Computed values

According to DFT (r2SCAN), the tetragonal W2Tc3 (201) surface (#136) has a work function Φ of 4.5 eV. According to DFT-PBEsol, the hexagonal Hf2Bi (10-15) surface (#194) has a work function Φ of 4.0 eV. According to DFT (r2SCAN), the tetragonal PtCuAl4 (101) surface (#123) has a work function Φ of 4.2 eV. According to DFT (r2SCAN), the monoclinic TiTaFeCoAs2 (20-1) surface (#11) has a work function Φ of 4.2 eV. At the DFT (r2SCAN) level, the (010) surface of LuNiIn2 (Cmcm) (no spin) shows a work function Φ of 3.4 eV. At the DFT (r2SCAN) level, the orthorhombic Y5Ni10Al2 (100) surface (#44) (without spin polarization) shows a work function Φ of 3.7 eV. According to RPBE, the orthorhombic NiCu3 (112) surface (#65) (without spin polarization) has a work function Φ of 4.6 eV. According to r²SCAN+rVV10, the tetragonal Ta4WMo2As2 (001) surface (#139) has a work function Φ of 4.6 eV. According to DFT (r2SCAN), the tetragonal Y2Pd5Si2 (113) surface (#123) has a work function Φ of 4.0 eV. According to r²SCAN+D4, the delta-Sb2Te (01-11) surface has a work function Φ of 4.2 eV. At the DFT-PBEsol level, the tetragonal ZrSb2 (211) surface (#140) shows a work function Φ of 4.7 eV. According to r²SCAN+rVV10, the (001) surface of Ca5Pb6Bi4Te18 (C2/m) has a work function Φ of 6.0 eV. At the DFT (r2SCAN) level, the orthorhombic ThCoGe2 (010) surface (#63) (without spin polarization) shows a work function Φ of 4.7 eV. At the DFT (r2SCAN) level, the hexagonal HfTi2O3 (10-10) surface (#189) shows a work function Φ of 4.0 eV. According to DFT-PBEsol, the hexagonal Hf3Sn (30-31) surface (#194) has a work function Φ of 4.1 eV. According to DFT (r2SCAN), the monoclinic Pt2Zn (113) surface (#10) has a work function Φ of 5.2 eV.